Simulation summary

compound & space group & case & theory & remark & result \\
\hline
alpha-TeO2 & P41212 & Cr on Te's site & r2SCAN with HSE06 band edges & this method missed its lab check on levels & zero phonon line (electron capture at charge 0) 2.42 eV; relaxation energy (electron capture at charge 0) 1.26 eV; mean phonon energy (electron capture at charge 0) 73 meV; lower bound on the Huang Rhys factor (electron capture at charge 0) 17.2; classical barrier to nonradiative capture (electron capture at charge 0) 0.26 eV; emission width at 300 K (electron capture at charge 0) 0.76 eV \\
MgO & Fm-3m & interstitial Co & r2SCAN with HSE06 band edges & a lower state may be missing & zero phonon line (electron capture at charge +2) 3.94 eV; relaxation energy (electron capture at charge +2) 1.63 eV; mean phonon energy (electron capture at charge +2) 70 meV; lower bound on the Huang Rhys factor (electron capture at charge +2) 23.2; classical barrier to nonradiative capture (electron capture at charge +2) 0.82 eV; emission width at 300 K (electron capture at charge +2) 0.85 eV \\
2H-tungsten disulfide & - & Mg dopant on a W site (MgW) & HSE & - & zero phonon line (hole capture at charge -2) 0.95 eV; relaxation energy (hole capture at charge -2) 0.04 eV; emission peak if radiative (hole capture at charge -2) 0.92 eV; emission width at 300 K (hole capture at charge -2) 0.10 eV \\
2H-tungsten diselenide & - & Mn dopant on a W site (MnW) & DD-RSH-CAM & this method missed its lab check on levels & zero phonon line (electron capture at charge 0) 0.90 eV; relaxation energy (electron capture at charge 0) 0.05 eV; emission peak if radiative (electron capture at charge 0) 0.84 eV; emission width at 300 K (electron capture at charge 0) 0.13 eV \\
rutile MgF2 & P42/mnm & Zn on Mg's site & DD-RSH-CAM & - & zero phonon line (electron capture at charge +1) 11.75 eV; relaxation energy (electron capture at charge +1) 2.36 eV; mean phonon energy (electron capture at charge +1) 68 meV; lower bound on the Huang Rhys factor (electron capture at charge +1) 34.7; classical barrier to nonradiative capture (electron capture at charge +1) 9.33 eV; emission peak if radiative (electron capture at charge +1) 9.38 eV \\
AlSb & F-43m & Sn on Sb's site & DD-RSH-CAM & may be too deep; a lower state may be missing; this method missed its lab check on levels & zero phonon line (electron capture at charge 0) 1.50 eV; relaxation energy (electron capture at charge 0) 0.17 eV; mean phonon energy (electron capture at charge 0) 35 meV; lower bound on the Huang Rhys factor (electron capture at charge 0) 4.8; classical barrier to nonradiative capture (electron capture at charge 0) 2.66 eV; emission peak if radiative (electron capture at charge 0) 1.34 eV \\
cubic yttria & - & interstitial W (W_i) & HSE & a lower state may be missing; a charge may not be stable; this method missed its lab check on levels & zero phonon line (hole capture at charge +2) 3.28 eV; relaxation energy (hole capture at charge +2) 0.90 eV; mean phonon energy (hole capture at charge +2) 61 meV; lower bound on the Huang Rhys factor (hole capture at charge +2) 14.9; classical barrier to nonradiative capture (hole capture at charge +2) 1.57 eV; emission peak if radiative (hole capture at charge +2) 2.38 eV \\
orthorhombic ordered Hf0.5Zr0.5O2 & Cmmm & W dopant on a Zr site (WZr) & r2SCAN with HSE06 band edges & - & zero phonon line (hole capture at charge +1) 3.05 eV; relaxation energy (hole capture at charge +1) 1.14 eV; mean phonon energy (hole capture at charge +1) 80 meV; lower bound on the Huang Rhys factor (hole capture at charge +1) 14.3; classical barrier to nonradiative capture (hole capture at charge +1) 0.79 eV; emission width at 300 K (hole capture at charge +1) 0.75 eV \\